When Al0.75Sc0.25N:La (8.33 cat%), layered hexagonal structure with the layers fixed flat (pinned to the wurtzite polymorph's (0001) surface mesh, biaxial in-plane strain of +3%, cation disorder from a single Al32Sc12La4N48 SQS) is calculated with HSE06 on r2SCAN+rVV10 geometries (remark: this method missed its lab check), the computed E_g (counting any defect levels) is 2.52 eV.